First-principles data

## Al₃Ru₅Ta₂ (P-1, no. 2), Hg_Al defect (site 1 of 2), 1/9 substitution
r2SCAN results
lattice constant a: 4.345 Å
unit cell dimension b: 5.298 Å
lattice parameter c: 6.892 Å
⟨d_NN⟩ (dopant site, 8-fold coordination): 2.722 Å
per-atom volume change ΔV/V_0: 1.435 %

## Hf2CoNi3Si4 (P-4m2)
MS-PBEl results
electronic DOS in a window of about ±0.4 eV centered on the Fermi energy: 0.499 states/eV per atom
degree of spin polarisation around E_F: 9.12 %
largest atomic spin magnetic moment: 0.766 μ_B

## Ti3Cu4Al2 (P-3m1), (11-20) surface, 6.4 Å film
PBEsol results
E_surf: 1.91 J m-2

## α-cristobalite GeO₂, H_O defect, 1/16 substitution
PBEsol results
net spin magnetic moment per cell: 1 μ_B
largest atomic spin magnetic moment: 0.102 μ_B

## SmPtSi (I41md)
TASK results
electronic DOS in a window of about ±0.2 eV centered on the Fermi energy: 1.362 states/eV per atom
degree of spin polarisation around E_F: 67.78 %
largest atomic spin magnetic moment: 5.272 μ_B

## NiZr₂S₄ (Cm, no. 8), (010) slab, d_slab = 5.5 Å
r2SCAN results
ionisation energy: 4.67 eV

## α-Li₂O, (311) slab, d_slab = 18.0 Å
LDA results
E_vac − E_CBM: 1.72 eV

## Ni₂Zr₂GeSb (I-42d, no. 122)
r2SCAN results
mean atomic volume: 17.9 Å³ per atom